Simulation summary

At the HISS level, a substitutional arsenic impurity at the aluminum site in wurtzite AlN (space group P63mc, #186) (M_tot = 1 μ_B at q = -3, M_tot = 0 μ_B at q = -4) (remark: one charge is never the lowest (negative U); an unsure charge correction; such values missed their lab check) shows a Franck–Condon relaxation energy in charge state -3 after a vertical transition from charge state -4 of 0.92 eV, a Huang–Rhys factor on the q = -3 potential energy surface, starting from the q = -4 structure of 17, an effective phonon frequency ħΩ for charge state -3 in the -3/-4 configuration coordinate diagram of 47 meV, a Franck–Condon relaxation energy in charge state -4 after a vertical transition from charge state -3 of 1.02 eV, a Huang–Rhys factor on the q = -4 potential energy surface, starting from the q = -3 structure of 19 and an effective phonon frequency ħΩ for charge state -4 in the -3/-4 configuration coordinate diagram of 48 meV.
At the r2SCAN+rVV10 level, ferroelectric orthorhombic (Pca2_1) ZrO2 with 1.56% uncompensated oxygen vacancies (per O site) (lattice-matched to the (001) plane of the polar phase at +2% biaxial strain, in its own lowest-energy orientation, Zr32O63 supercell) (remark: not checked against measurements) shows a total energy relative to the ferroelectric orthorhombic (Pca2_1) film of -8.8 meV per formula unit.
According to HSE06 on r2SCAN geometries, Nb on Si's site at the C core of the 30° Shockley partial in SiC (space group F-43m) (Burgers vector 1/6⟨112⟩, line along ⟨110⟩, glide plane (111), core structure: glide set, with its core atoms paired along the line, one defect per 12.3 Å of line) (remark: not checked against measurements) has a most stable charge state at the dislocation core with the Fermi level at mid-gap of 1 e, an equilibrium charge state q in the bulk for EF = E_VBM + Eg/2 of 1 e and an ε(+1/-1) − E_VBM,bulk at the core of 1.75 eV.
At the r2SCAN+rVV10 level, the band of the umbrella of CH3 bonded to Al (one mode per cell) at the reacting site before the step O-AlMe(OiPr)* + H2O → O-Al(OH)(OiPr)* + CH4 (earlier: AlMe2(OiPr) monomer binds at O-H and loses Me as CH4) on amorphous InGaZnO4 surface with 6.9 OH groups per nm² (1.2 nm² surface cell) (remark: not checked against measurements; one small patch, and a learned potential made the glass) shows an infrared band strength per cell for out-of-plane polarisation of 20 km/mol.
According to ωB97M-V/C-PCM//B3LYP-D4, water-induced B-N bond scission in the B(NH2)(OH)-NHB(NH2)2 model cluster for boron nitride, aqueous phase (3 additional explicit water molecules, pure water, associative mechanism) (remark: this method missed its lab check) has a Δ‡G at 25 °C (greatest increase from the reactants or any preceding local minimum) of 90.5 kJ/mol and a log10 k (Eyring, per bond, k in s⁻¹, 25 °C, pure water) of -3.1.
According to HSE06-D3(BJ)//r2SCAN+rVV10, the etch step SF6(g) → 3 F (each on 1 Hf) + SF3 (near the surface, with no covalent bond to it), where the SF3 is held as a cation (SF6 breaking its S-F bond) on clean monoclinic HfO2(-111) surface (1.31 nm² supercell) (remark: not checked against measurements) has a reaction energy of the same dissociation from separated reactants to the lowest-energy product found (bonding may differ from the equation) of -2.08 eV.
According to PBE0-D3(BJ)/SMD//B3LYP-D4, the aqueous reaction Si(NHSiH3)2(NH2)-NH2 + HF + H3O⁺ (Si–N cleavage, silicon nitride cluster model) (microsolvated by 3 additional H2O, c(preassociated etchant) = 1 mol/L, associative path) (remark: this method missed its lab check; rough, as its top isn't a saddle; ωB97M-V's Si-N barriers are far below those from measured etch rates) has a Δ‡G at 25 °C (greatest increase from the reactants or any preceding local minimum) of 38.9 kJ/mol and a base-10 logarithm of the per-bond Eyring rate in s⁻¹ at 25 °C and a pre-associated etchant concentration of 1 mol L⁻¹ of 6.0.
At the r2SCAN level, zirconium oxide (ZrO2) (space group Pca21, #29) (polar orthorhombic structure with a > c > b, (110) plane sheared in the [001] direction, all other stresses relaxed to zero) shows a shear stress (true) at 1.4% applied shear strain of 1.19 GPa, a shear stress (true) at 3.5% applied shear strain of 2.93 GPa, a shear stress (true) at 5.2% applied shear strain of 4.26 GPa, a shear stress (true) at 6.1% applied shear strain of 4.83 GPa, a shear stress (true) at 7% applied shear strain of 5.32 GPa and a shear stress (true) at 7.9% applied shear strain of 5.61 GPa.
According to rev-vdW-DF2, a bilayer of boron phosphide on WSSe (S-W-Se from the bottom) in AbA Bc stacking (anion positions in capital letters, lowest plane first, strained to remove the lattice mismatch) (remark: not checked against measurements) has an out-of-plane potential difference (top minus bottom, in vacuum) of 802.7 mV, an interlayer shear mode (SM) frequency for rigid layers of 30.3 cm^-1 and an interlayer breathing mode frequency in the rigid-layer approximation of 56.7 cm^-1.
According to PBEsol + Landauer transport, Si at the Σ11(332)[1-10] STGB in bcc W (on W sites, solute coverage 1.06 atoms/nm²) (remark: the same calculation in r2SCAN missed its lab check on pure metals' clean boundaries; may not be converged) has a solute contribution to the specific grain boundary resistance of -0.18 fΩ m², an ASR (area-specific resistance) of 1.36 fΩ m², an electron reflection coefficient R (mean) of 55.6 % and a ballistic Landauer conductance per unit area of 0.4103 ×10¹⁵ S/m².
At the PBEsol level, the band of the O-H stretch of OH bonded to Al (the higher in wavenumber of 2 such; one mode per cell) at the reacting site before the step O-H* + HfCl4 → O-HfCl3* + HCl on amorphous Al2O3 surface with 7.2 OH groups per nm² (1.1 nm² surface cell) (remark: such values missed their lab check in r2SCAN+rVV10; one small patch, and a learned potential made the glass; other bonds also changed, which the equation doesn't show) shows a wave number (harmonic) of 3791 cm^-1.
According to HSE06 on r2SCAN geometries, an O atom (bonded to 1 Ga and 2 Zn; 2.95 Å from the defect) at an O vacancy (charge 0; the missing O was bonded to 1 Ga and 2 Zn; nearest metals Zn at 1.6 Å, Zn at 1.6 Å, Ga at 1.6 Å, Zn at 3.3 Å and Zn at 3.4 Å) in a-Ga-Zn-O (cation ratio Ga:Zn = 1:2) (remark: such values missed their lab check; a learned potential made the glass; the sign means little, as η is near 1) has a ¹⁷O quadrupole coupling constant (C_Q) of 4.60 MHz.
According to PBE0-D3(BJ)/SMD//B3LYP-D4, the aqueous cleavage of the Y-O bond of YF2(H2O)-OY(OH)2(H2O) (a cluster model of Y2O3) by H3PO4 (3 further explicit waters, etchant at 1 mol/L, a path on which the metal first binds the new group) (remark: this method missed its lab check; includes the metal's uptake of water; the metal may hold too few waters; forms with a further bridge, which can be much lower, were left out) has a Gibbs free energy of the reactant complex relative to the separated reactants at 25 °C of -130.8 kJ/mol, a Gibbs free energy of the first transition state (Y-O bond formation) relative to the separated reactants at 25 °C of -124.7 kJ/mol, a Gibbs free energy of the first intermediate (bond intact, new non-water ligand on the metal) relative to the separated reactants at 25 °C of -155.5 kJ/mol, a free energy of the second transition state (formation of the Y–O bond) relative to the isolated reactants at 25 °C of -137.9 kJ/mol, a G(INT2) − G(separated reactants) at 25 °C (bond intact, new non-aqua ligand on the metal) of -155.5 kJ/mol and a relative Gibbs energy of the post-reaction complex (25 °C, separated reactants as zero) of -132.5 kJ/mol.
According to r2SCAN on r2SCAN+rVV10 geometries, a C atom (bonded to 2 H, C and Al, and to Si of the surface) of intact adsorbed AlEt3 on bare (0001) face of beta-Si3N4 (adsorbate coverage of 0.67 per nm²) (remark: the surface is metastable, as it has a lower form; at best metastable, as a reacted form is lower) has a C Bader charge (ground state) of -0.77 e, a Bader charge on C in the core-hole state, including the charge of the hole of -1.48 e and a Bader electron gain ΔN of the adsorbate in response to core ionization (overestimates the transferred charge) of 0.23.
According to HSE06, the nitrogen vacancy with an added oxygen atom near the interface of Si3N4 deposited on the polar faces of GaN (depth 1.5 Å in a-Si3N4 from interface 1 with the Ga face (0001) of GaN) (remark: one site in one model; a metastable level; this method missed its lab check) has a thermodynamic charge transition level ε(0/-1) referenced to the GaN valence band maximum of 2.07 eV.
According to ωB97M-V/C-PCM//B3LYP-D4, scission of the Si-O bond of SiF-O by H3PO4 in aqueous solution, at a corner of the Si6O9 prism cluster (a model of SiO2), on the edge joining its two triangular faces, with H on all other corners (microsolvated by 3 extra waters, 1 mol/L etchant, associative route) (remark: this method missed its lab check) has a relative Gibbs energy of the post-reaction complex (25 °C, separated reactants as zero) of 29.1 kJ/mol.